Calculated properties

At the HSE06 on r2SCAN geometries level, an O atom (bonded to 3 In and 1 Ga; 3.13 Å from the defect) at an O vacancy holding two H (charge +2; as one H on metal and a hydroxyl; the missing O was bonded to 1 In and 2 Ga; nearest metals Ga at 1.8 Å, Ga at 1.9 Å, In at 2.3 Å, Ga at 3.1 Å and Ga at 3.3 Å) in a-InGaO (In:Ga = 1:5) (remark: such values missed their lab check; a learned potential made the glass) shows a C_Q (e²qQ/h) of ¹⁷O of 2.52 MHz. At the r2SCAN with semicore states level, an O atom (bonded to 3 In at 2.07 to 2.20 Å) in amorphous In-Zn oxide (In:Zn = 2:1) (defect-free, quenched sample 5) (remark: such values missed their lab check; a learned potential made the glass; the sign means little, as η is near 1) shows a C_Q (e²qQ/h) of ¹⁷O of -3.24 MHz. According to LAK on r2SCAN geometries, an O atom (bonded to 2 In and 2 Ga; 3.15 Å from the defect) at an O vacancy holding one H (charge +1; as H on metal; the missing O was bonded to 4 In; nearest metals In at 2.1 Å, In at 2.1 Å, In at 2.4 Å, In at 2.5 Å and Ga at 3.4 Å) in a-InGaO (In:Ga = 2:1) (remark: such values missed their lab check; a learned potential made the glass) has a C_Q (e²qQ/h) of ¹⁷O of 1.99 MHz. According to HSE06 on r2SCAN geometries, an O atom (bonded to 1 In and 2 Ga; 3.63 Å from the defect) at interstitial H (charge +1; as a hydroxyl; nearest metals Ga at 2.4 Å, Ga at 2.5 Å, Ga at 3.2 Å, Ga at 3.2 Å and In at 3.5 Å) in amorphous In-Ga-Zn oxide (In:Ga:Zn = 2:3:1) (remark: such values missed their lab check; a learned potential made the glass; includes a lasting rearrangement of the glass) has a C_Q (e²qQ/h) of ¹⁷O of 5.46 MHz. At the DFT-r2SCAN level, an O atom (bonded to 1 In and 2 Ga; 3.79 Å from the defect) at an O vacancy with one H 3.4 Å away (charge +1; as H on metal; the missing O was bonded to 1 In and 3 Ga; the metals nearest to the vacant site are Ga at 1.8 Å, Ga at 2.0 Å, Ga at 2.2 Å, In at 2.7 Å and Ga at 3.3 Å) in a-InGaO (In:Ga = 1:2) (remark: such values missed their lab check; a learned potential made the glass; the sign means little, as η is near 1) shows a C_Q (e²qQ/h) of ¹⁷O of -4.97 MHz and an EFG tensor asymmetry of 0.93. At the DFT-r2SCAN level, an O atom (of a hydroxyl; neighbours Ga at 1.90 Å (which has 4 O), Zn at 2.11 Å (5 O), Zn at 2.14 Å (5 O); H at 1.000 Å; 1.0 Å from the defect) at interstitial H (charge +1; as a hydroxyl; nearest metals Ga at 2.3 Å, Zn at 2.4 Å, Ga at 2.5 Å, Ga at 2.5 Å and Zn at 2.6 Å) in a-GaZnO (Ga:Zn = 2:1) (remark: such values missed their lab check; a learned potential made the glass; the sign means little, as η is near 1) shows a C_Q (e²qQ/h) of ¹⁷O of 4.49 MHz and an EFG tensor asymmetry of 0.88. At the LAK on r2SCAN geometries level, an O atom (bonded to 3 In and 1 Ga at 1.88 to 2.32 Å) in a-InGaO (In:Ga = 1:1) (pristine, quenched model 7) (remark: such values missed their lab check; a learned potential made the glass) shows a C_Q (e²qQ/h) of ¹⁷O of -2.76 MHz. At the LAK on r2SCAN geometries level, an O atom (bonded to 3 In and 1 Zn at 2.12 to 2.32 Å) in a-InZnO (In:Zn = 5:1) (pristine, quenched model 7) (remark: such values missed their lab check; a learned potential made the glass) shows a C_Q (e²qQ/h) of ¹⁷O of 3.38 MHz. According to DFT-r2SCAN, an O atom (bonded to 1 Ga and 2 Zn; 3.83 Å from the defect) at an O vacancy with one H 3.8 Å away (charge -1; as H on metal; the missing O was bonded to 2 Ga and 1 Zn; the metals nearest to the vacant site are Zn at 1.7 Å, Ga at 1.8 Å, Zn at 2.1 Å, Zn at 2.4 Å and Zn at 2.8 Å) in a-GaZnO (Ga:Zn = 1:2) (remark: such values missed their lab check; a learned potential made the glass; metals trap two of the electrons, and in HSE06 such forms are almost never as stable as charge +1) has a C_Q (e²qQ/h) of ¹⁷O of -2.41 MHz and an EFG tensor asymmetry of 0.75. According to HSE06 on r2SCAN geometries, an O atom (bonded to 1 In, 1 Ga and 1 Zn; 3.37 Å from the defect) at interstitial H (charge -1; as a hydroxyl; nearest metals Zn at 2.5 Å, Zn at 2.6 Å, In at 2.8 Å, Ga at 2.9 Å and Zn at 3.1 Å) in low-density a-InGaZnO$_{4}$ model with ρ = 5.24 g·cm⁻³ (remark: such values missed their lab check; a learned potential made the glass; the structure isn't a minimum in HSE06; metals trap two of the electrons, and in HSE06 such forms are almost never as stable as charge +1) has a C_Q (e²qQ/h) of ¹⁷O of -5.47 MHz. At the DFT-r2SCAN level, an O atom (of a hydroxyl; neighbours Ga at 1.89 Å (which has 4 O), In at 2.35 Å (6 O), Zn at 2.38 Å (5 O); H at 0.970 Å; 0.97 Å from the defect) at interstitial H (charge +1; as a hydroxyl; nearest metals Ga at 2.4 Å, In at 2.7 Å, Ga at 3.0 Å, Zn at 3.1 Å and Ga at 3.4 Å) in amorphous In-Ga-Zn oxide (In:Ga:Zn = 1:4:1) (remark: such values missed their lab check; a learned potential made the glass; the sign means little, as η is near 1) shows a C_Q (e²qQ/h) of ¹⁷O of -6.32 MHz and an EFG tensor asymmetry of 0.93.